Simulation summary

The (010) surface of RuSbAs (space group P21/c) (9.6 Å film) was studied in r2SCAN meta-GGA, where its surface formation energy equals 1.3 J m⁻².

Within DFT-LDA, the (111) YGa3 surface (space group No. 221) (9.7 Å thick) (remark: doubtful: it includes the strain energy of another functional's geometry) is found to have a surface formation energy of 1.2 J m⁻².

Within SevenNet-0 (machine-learned potential), the (010) surface of Mg4La2PtPd (space group Amm2) (6.4 Å film) is found to have a surface formation energy of 0.7 J m⁻².

the (11-20) BaGa surface (space group No. 194) (14.0 Å thick) was studied in PET-MAD-S 1.6 (machine-learned potential), where its surface formation energy equals 0.6 J m⁻².

The (010) surface of YNbN2O (space group Pmc21) (18.5 Å film) was studied in r2SCAN meta-GGA, where its surface formation energy equals 1.0 J m⁻².

the (110) HfV2WN2 surface (space group No. 99) (8.7 Å thick) was studied in MS1 (remark: doubtful: it includes the strain energy of another functional's geometry), where its surface formation energy equals 1.9 J m⁻².

the (010) Mg2Ir2Al surface (space group No. 71) (8.3 Å thick) was studied in r2SCAN meta-GGA, where its surface formation energy equals 2.3 J m⁻².

Within HSE06 hybrid DFT, the (001) Ba5Sb4 surface (space group No. 64) (18.0 Å thick) is found to have a surface formation energy of 0.4 J m⁻².

the (100) Nb5Co surface (space group No. 65) (9.1 Å thick) was studied in DFT (PBEsol), where its surface formation energy equals 2.4 J m⁻².

Within DFT (PBEsol), the (10-10) Nb3CN2 surface (space group No. 189) (4.4 Å thick) is found to have a surface formation energy of 3.0 J m⁻².

the (100) TiCo surface (space group No. 62) (13.0 Å thick) was studied in DFT-LDA (remark: doubtful: it includes the strain energy of another functional's geometry), where its surface formation energy equals 2.7 J m⁻².

The (11-20) surface of Au2InSn (space group R3m) (4.0 Å film) was studied in PET-OMat-S (machine-learned potential), where its surface formation energy equals 0.5 J m⁻².

The (100) surface of WMo2Co2 (space group I4mm) (10.8 Å film) was studied in EAM (force field), where its surface formation energy equals 2.4 J m⁻².

the (100) Sr2Pd2Bi3 surface (space group No. 12) (15.9 Å thick) was studied in WC (remark: doubtful: it includes the strain energy of another functional's geometry), where its surface formation energy equals 0.6 J m⁻².

Within rev-vdW-DF2, the (001) Au6In3Sb2 surface (space group No. 14) (9.8 Å thick) (remark: doubtful: it includes the strain energy of another functional's geometry) is found to have a surface formation energy of 0.5 J m⁻².

the (100) YPd3Au4 surface (space group No. 71) (9.9 Å thick) was studied in PET-OMat-S (machine-learned potential), where its surface formation energy equals 1.2 J m⁻².

the (11-20) Sn2Ge3C surface (space group No. 156) (5.9 Å thick) was studied in DFT (PBEsol), where its surface formation energy equals 0.6 J m⁻².

Within MACE-MPA-0+D3(BJ) (machine-learned potential), the (010) In3BAs2Sb2 surface (space group No. 8) (8.4 Å thick) is found to have a surface formation energy of 0.6 J m⁻².

Within DFT (PBEsol), the (010) Ba2SrPd surface (space group No. 71) (12.1 Å thick) is found to have a surface formation energy of 0.4 J m⁻².

The (110) surface of ScRhCuAl (space group F-43m) (13.1 Å film) was studied in SG4 (remark: doubtful: it includes the strain energy of another functional's geometry), where its surface formation energy equals 1.6 J m⁻².

Within PET-OMat-S (machine-learned potential), the (11-20) LaYNi4Sn2 surface (space group No. 187) (4.3 Å thick) is found to have a surface formation energy of 1.1 J m⁻².

the (010) Ta3W2Mo surface (space group No. 65) (13.6 Å thick) was studied in r2SCAN+SOC, where its surface formation energy equals 3.0 J m⁻².

Within MACE-MPA-0 (machine-learned potential), the (001) rock-salt tin(II) selenide surface (space group No. 225) (14.9 Å thick) is found to have a surface formation energy of 0.2 J m⁻².

Within r2SCAN meta-GGA, the (010) ScCoP surface (space group No. 62) (9.3 Å thick) is found to have a surface formation energy of 2.2 J m⁻².